We ran DFT (r2SCAN) on AlMg3K4Te4SCl3 (space group P1) and found that its net spin moment is 0.00 μB/atom.